First-principles data

Formula	Space group	Functional	Density [g/cm³]	Energy above competing phases [meV/atom]
C2CrMgO6	C2/c, #15	r²SCAN+U+rVV10	2.94	146